Task: estimate the r2SCAN+U result for O6Sc3V (Ibca, No. 73) (remark: the magnetic order is undecided).
Answer: net magnetic moment μ 0.0 Bohr magnetons per atom

Q: What does r²SCAN give for Cu2V (P4/nmm, No. 129)?
A: The net magnetic moment μ is 0.0 Bohr magnetons per atom.

Q: What does r²SCAN give for B3FeMo4 (I4/mcm, No. 140)?
A: The net magnetic moment μ is 0.0 Bohr magnetons per atom.

Task: estimate the r2SCAN+rVV10 result for AsSSc2 (R-3m, No. 166).
Answer: net magnetic moment μ 0.0 Bohr magnetons per atom

Q: What does r²SCAN give for BeF48P16Pd3 (F-43m, No. 216) (remark: the magnetic order is undecided)?
A: The net magnetic moment μ is 0.0 Bohr magnetons per atom.

Q: What does r2SCAN+rVV10 give for BaGeO9Si3 (P-6c2, No. 188)?
A: The net magnetic moment μ is 0.0 Bohr magnetons per atom.

Task: estimate the r2SCAN+rVV10 result for Ag8MoS8Sb7 (P1, No. 1) (remark: the magnetic order is undecided).
Answer: net magnetic moment μ 0.1 Bohr magnetons per atom

Q: What does r²SCAN give for InO19Ta7 (P-6c2, No. 188)?
A: The net magnetic moment μ is 0.0 Bohr magnetons per atom.